DFT results

r²SCAN with HSE06 band edges + a polaron self-interaction correction gives Zn_i in ferroelectric LiTaO3 (space group R3c, #161) (remark: a lower state may be missing; the host's gap is unsure; the guest may have taken a host atom's site) a transition level above valence band (+2/+1) of 4.95 eV and a transition level below conduction band (+2/+1) of 0.49 eV.

HSE06 gives Cr_Bi in tellurobismuthite (Bi2Te3) (remark: spin-orbit coupling matters here, and is left out; less sure for a partly filled d or f shell; this method missed its lab check) a transition level above valence band (0/-1) of 0.56 eV and a transition level below conduction band (0/-1) of 0.27 eV.

PBEsol on r²SCAN geometries gives an extra Be atom in amorphous Si3N4 (mean over cells' lowest sites) (remark: not checked against measurements; a learned potential made the glass; the guest binds to a flaw of the glass in some cells) a transition level above valence band (+2/0) of 1.36 eV.

r²SCAN with HSE06 band edges + a hydrogenic model with r²SCAN's band mass gives Al_i in anatase TiO2 (remark: a lower state may be missing; the host's gap is unsure) a transition level above valence band (+3/+2) of 3.59 eV, a transition level below conduction band (+3/+2) of 0.04 eV, a transition level above valence band (+2/+1) of 3.62 eV, a transition level below conduction band (+2/+1) of 0.02 eV, a transition level above valence band (+1/0) of 3.63 eV and a transition level below conduction band (+1/0) of 0.00 eV.